Calculated properties

| Compound | Space group | System | Theory | Remark | Result |
|---|---|---|---|---|---|
| solid In(C9H19N2)2Cl (C9H19N2 has SMILES CCC(=NC(C)C)[N-]C(C)C) | - | molecular crystal, sp. gr. C2/c, Z(primitive) = 2, assumed isotypic with the Al analogue | rev-vdW-DF2 | - | density 1.342 g/cm³; lattice constant along the unique axis 8.199 Å |
| the reaction CH2NH* → CH2* + NH* on Si-terminated tetragonal WSi2(112) | - | - | harmonic transition-state theory on rev-vdW-DF2 | this method missed its lab check on barriers | log10 of the forward rate constant in s⁻¹ (200 °C) -0.3; log10 of the forward rate constant in s⁻¹ (300 °C) 2.1; log10 of the forward rate constant in s⁻¹ (400 °C) 3.8; log10 of the reaction probability per collision from the gas (300 °C) -0.3 |
| CsCl-type LaMg | - | after r2SCAN structural relaxation | r2SCAN | - | product ρλ of resistivity and mean free path (constant mean free path) 16.0 ×10⁻¹⁶ Ω m² |
| dissociation of SiOC(CH$_{3}$)(CHC(CH$_{3}$)(O))* into acac* and Si* on Mo(110) | - | acac: acetylacetonate | harmonic transition-state theory on rev-vdW-DF2 | this method missed its lab check on barriers; the saddle has no imaginary mode on a rigid slab | log10 of the forward rate constant in s⁻¹ (200 °C) 13.0; log10 of the forward rate constant in s⁻¹ (300 °C) 13.0; log10 of the forward rate constant in s⁻¹ (400 °C) 13.0; log10 of the backward rate constant in s⁻¹ (300 °C, per site at unit coverages) 4.7 |
| ZnO | - | point defect Va$_\text{O}$, N↑ − N↓ equivalent to 1 μB at q = +1 and 0 μB at q = 0 | HISS | one charge is never the lowest (negative U); such values missed their lab check | emission width at 0 K (hole capture at charge 0) 0.43 eV |
| amorphous Ga-Zn oxide (Ga:Zn = 1:2) | - | O atom (bonded to 2 Ga and 2 Zn at 1.92 to 2.24 Å), defect-free, quenched sample 1 | HSE06 on r2SCAN geometries | such values missed their lab check; a learned potential made the glass | quadrupole coupling C_Q of ¹⁷O -3.34 MHz |
| amorphous HfO2 with 6.7 OH per nm² | - | reaction Hf(NMe2)4 → HfC8H24N4(H)* (in which the surface's O-H bond parts, with what it took from the surface in brackets; Hf(NMe2)4 = tetrakis(dimethylamido)hafnium) at a full inhibitor layer of ethanol (bound by EtOH + OH* → C2H5O* + H2O; 5.9 per nm²), 1.19 nm² cell | optB88-vdW//r2SCAN+rVV10 | not checked against measurements; one patch of a glass that a learned potential made | transition-state energy (relative to the separated reactants) 1.31 eV; activation barrier (from the adsorbed state) 2.40 eV; shift of the transition-state energy by the inhibitor (inhibited less uninhibited surface, each at its best site) 3.59 eV |
| amorphous Al$_{2}$O$_{3}$ with 7.2 OH per 100 Å² of surface | - | reaction [CH3S]* + MoO2Cl2 → Cl* + [CH3S]MoO2Cl at a full inhibitor layer of methanethiol (bound by MeSH + OH* → CH3S* + H2O; 4.5 per nm²), less one molecule per cell,, 1.11 nm² supercell, gas pressure 10 Pa | transition-state theory on HSE06-D3(BJ)//r2SCAN+rVV10 | not checked against measurements; one patch of a glass that a learned potential made; the slab has a lower form; with estimated vibrations | Arrhenius activation energy of the reaction from the adsorbed state (400 °C) 1.23 eV; log10 of the rate constant of the reaction from the adsorbed state in s⁻¹ (400 °C) 4.5; log10 of the reverse rate constant in s⁻¹ (400 °C) 7.4; log10 of the rate constant of desorption of the gaseous product in s⁻¹ (400 °C) 12.5; log10 of the reaction probability per collision (400 °C) -2.4 |
| gaseous BMe(PH3) | - | name: methyl(phosphine)boron | B2GP-PLYP-D3(BJ)//ωB97X-D3(BJ) | not checked against measurements; a ground state's spin is unsure; a structure keeps a stray imaginary mode | adiabatic ionization energy (the cation is rearranged) 5.64 eV |
| amorphous SiO2 between TaN(001) electrodes with 4.0 more O per nm² | - | N atom (bonded to 6 Ta at 1.98 to 2.79 Å; 1.6 Å into the electrode from the electrode's outer plane) in a stack | r2SCAN ΔSCF | atoms' shifts narrowly missed their lab check; one small model of the interface | core-level N 1s binding energy (from the Fermi level, calibrated to one measured line) 397.55 eV; core-level N 1s binding-energy shift (relative to the mean line inside the electrode) -0.49 eV |
| Hf$_{0.5}$Zr$_{0.5}$O$_{2}$:Ge (Pca2₁, Ge on 6.25% of cation sites) | - | (111) film with ε$_{xx}$ = ε$_{yy}$ = -1% in the film plane, one Hf$_{15}$Zr$_{15}$Ge$_{2}$O$_{64}$ SQS supercell, homogeneous reversal via space group Pbcm, O atoms traversing the cation planes | r2SCAN+rVV10 | - | mean travel of the anions relative to the cations 0.767 Å; effective charge of an anion over its travel -2.04 e |
| the gas-phase dissociative ionization e⁻ + CBr2I2 → CBr2I + I⁺ + 2 e⁻ | - | - | CCSD(T)//ωB97X-D3(BJ) | - | thermochemical threshold energy at 0 K 11.87 eV |
| neutral In atom interacting with a neutral Lu atom in vacuum | - | lowest-energy state found, with respect to the isolated atoms | scalar-relativistic Hartree-Fock | not checked against measurements | interaction energy (2.6 Å apart) -0.357 eV |
| low-density a-InGaZnO$_{4}$ model with ρ = 4.75 g·cm⁻³ | - | O atom (bonded to 2 Ga and 1 Zn; 3.32 Å from the defect) at an O vacancy holding two H (charge 0; as two H on metals; the missing O was bonded to 2 In and 1 Zn; nearest metals In at 2.1 Å, In at 2.5 Å, Zn at 2.5 Å, Zn at 2.6 Å and Zn at 3.7 Å) | LAK on r2SCAN geometries | such values missed their lab check; a learned potential made the glass | quadrupole coupling C_Q of ¹⁷O 4.41 MHz |
| an isolated pair of neutral Fe and In atoms | - | lowest electronic state found, relative to the separate atoms | scalar-relativistic LDA | not checked against measurements | interaction energy (0.7 Å apart) 594.7 eV; interaction energy (0.8 Å apart) 358.4 eV; interaction energy (0.9 Å apart) 227.3 eV; interaction energy (1 Å apart) 147.0 eV; interaction energy (1.1 Å apart) 95.27 eV; interaction energy (1.2 Å apart) 60.80 eV |
| 4H-SiC (P63mc) at a substitutional N doping level of 7.6×10²⁰/cm³ (1.56% of Si lattice sites) | - | periodic supercell, dopant charge state q = 0, k site next to 4 C, undoped r2SCAN cell parameters, site point group C$_{s}$, SOC not included | HSE06 on r2SCAN geometries | not checked against measurements | calculated band gap of the undoped host 3.136 eV |
| AlN (wurtzite, compensated vacancies, cation sites 2.08% vacant, N sites 2.08% vacant) | - | Al$_{47}$N$_{47}$ cell at zero stress, uniform ferroelectric switching through the h-BN-like structure | LDA | - | spontaneous polarization (half the charge switched along c) 127.4 μC/cm² |
| gaseous TiCl3(NCO) | - | name: trichloro(isocyanato)titanium | ωB97M-V//ωB97X-D3(BJ) | - | change in the cation's energy on relaxing from the neutral's geometry -0.43 eV; change in the anion's energy on relaxing from the neutral's geometry -0.62 eV |
| one N atom replacing one O atom in amorphous In-Ga-Zn oxide (In:Ga:Zn atomic ratio 5:1:3) | - | first shell of the O site before the defect is introduced: Ga at 1.88 Å, In at 2.16, 2.18 and 2.23 Å | HISS | a learned potential made the glass; not checked against measurements, and a related check on crystals missed; a single hole may be bound too weakly; one site in one model | transition level below conduction band (+1/0) 0.81 eV; transition level below conduction band (0/-1) 0.81 eV; transition level above valence band (+1/0) 2.13 eV; transition level above valence band (0/-1) 2.13 eV |
| gaseous Zr(NMe2)(OH) | - | name: (dimethylamido)(hydroxo)zirconium | B2GP-PLYP-D3(BJ)//ωB97X-D3(BJ) | not checked against measurements; a ground state's spin is unsure | vertical ionization energy 5.88 eV; adiabatic ionization energy 5.56 eV |
| CoSi$_{2}$ | #225 | 0.2 atomic percent excess silicon | r2SCAN + dilute-defect thermodynamics | this method missed its lab check on diffusion in compounds | effective activation energy at 300 °C of diffusion by the Co vacancy, formation plus migration 3.05 eV; effective activation energy at 300 °C of diffusion by the Si vacancy, formation plus migration 4.52 eV; effective activation energy at 300 °C of diffusion by the Si antisite-vacancy pair, formation plus migration 2.79 eV; effective activation energy at 300 °C of diffusion by the divacancy, formation plus migration 3.82 eV; effective activation energy at 300 °C of diffusion by the Co interstitial, formation plus migration 3.66 eV; effective activation energy at 300 °C of diffusion by the Si interstitial, formation plus migration 4.14 eV |
| near-interface O vacancy in HfSiO$_{4}$/Si(001) | - | 0.4 Å into the amorphous HfSiO4 from interface 1, the upper (001) face of Si against HfSiO4, total charge +1, reaction: H in the O vacancy → the vacancy + H on a nearby anion | HISS | one path at one site in one model; not checked against measurements | forward barrier 2.08 eV |
| gas-phase reaction Si(OMe)4 + H2S → Si(OMe)3(SH) + MeOH | - | - | ωB97M-V//PBE0-D3(BJ) | not checked against measurements | reaction enthalpy at 298 K 57.6 kJ/mol; Gibbs energy of reaction at 298 K and 1 bar 50 kJ/mol; Gibbs energy of reaction at 500 K and 1 bar 44 kJ/mol; Gibbs energy of reaction at 700 K and 1 bar 37 kJ/mol |
| the gas-phase dissociative ionization e⁻ + MoEtCl → MoCl⁺ + C2H5 + 2 e⁻ | - | - | PBE0-D3(BJ)//ωB97X-D3(BJ) | not checked against measurements | thermochemical threshold energy at 0 K 10.59 eV |
| substitutional C on the S sublattice next to an adjacent V_S in the same S sublayer of unsupported monolayer 2H-WS$_{2}$ | - | - | rev-vdW-DF2 | not checked against measurements | formation energy when neutral (from graphite and α-S) 6.64 eV |
| clean (0001) facet of Ru | - | reaction AcOH → OAc* + H* (by O-H scission; AcOH = acetic acid), 1.01 nm² supercell, gas pressure 10 Pa | transition-state theory on r2SCAN+rVV10 | this method missed its lab check on sticking probabilities; assumes that the H is carried off; with estimated vibrations | log10 of the net rate per site in s⁻¹, ignoring competing reactions (150 °C) 4.5; log10 of the net rate per site in s⁻¹, ignoring competing reactions (250 °C) 4.5; log10 of the net rate per site in s⁻¹, ignoring competing reactions (350 °C) 4.4; log10 of the net rate per site in s⁻¹, ignoring competing reactions (450 °C) 4.4 |
| H2S adsorbed on bare anatase TiO2(001) | - | coverage 0.78 per nm², intact | r2SCAN+rVV10 | not checked against measurements; the real surface's reconstruction is left out; at best metastable, as a reacted form is lower in r2SCAN+rVV10; a bond of the surface opens | adsorption energy (negative if bound) -0.85 eV |
| gas-phase dissociative electron attachment e⁻ + MoOCl(NEtMe) → MoO(NEtMe)⁻ + Cl | - | - | PBE0-D3(BJ)//ωB97X-D3(BJ) | not checked against measurements; a ground state's spin is unsure | thermochemical threshold energy at 0 K 3.80 eV |
| Li$_{2}$PtH$_{2}$ | #71 | relaxed using the r2SCAN functional, a the shortest axis and c the longest | PBEsol + Boltzmann transport with a constant mean free path | not checked against measurements | transverse orbital magnetoresistance Δρ/ρ (averaged over three axes, with field times mean free path at 100 T nm) 1.0 %; transverse orbital magnetoresistance Δρ/ρ (averaged over three axes, with field times mean free path at 1000 T nm) 29 %; longitudinal orbital magnetoresistance Δρ/ρ (averaged over three axes, with field times mean free path at 100 T nm) 1.0 %; longitudinal orbital magnetoresistance Δρ/ρ (averaged over three axes, with field times mean free path at 1000 T nm) 25 % |
| Si | - | point defect Tc$_\text{i}$, N↑ − N↓ equivalent to 0 μB at q = +1 and 1 μB at q = 0 | r2SCAN | from an extrapolated curve; such barriers missed their lab check, and real ones can be far lower | classical capture barrier from the configuration-coordinate curves (electron capture at charge +1) 2.49 eV |
| gaseous RhCl(CO)2 | - | p = 10 Pa, p(N$_{2}$) = 100 Pa | unimolecular rate theory on ωB97M(2)//PBE0-D3(BJ) | the same calculation in ωB97M-V missed its lab check on main-group rates; faster routes may be missing | log10 of an upper bound on the total one-step unimolecular decomposition rate in s⁻¹ (100 °C) -11.2; log10 of an upper bound on the total one-step unimolecular decomposition rate in s⁻¹ (200 °C) -4.9; log10 of an upper bound on the total one-step unimolecular decomposition rate in s⁻¹ (300 °C) -0.8; log10 of an upper bound on the total one-step unimolecular decomposition rate in s⁻¹ (400 °C) 2.1; temperature at which an upper bound on the total one-step unimolecular decomposition rate reaches 0.01 s⁻¹ 265 °C |
| the reaction RuCp2(g) + SiCl4(g) + 7 H2(g) → RuSi(s) + 5 C2H4(g) + 4 HCl(g) | - | - | optB88-vdW//rev-vdW-DF2 | this method missed its lab check, putting depositions too far uphill | electronic reaction energy 1.71 eV; reaction free energy with each gas at 1 bar (200 °C) 1.32 eV; reaction free energy with each gas at 1 bar (300 °C) 1.10 eV; reaction free energy with each gas at 1 bar (400 °C) 0.90 eV |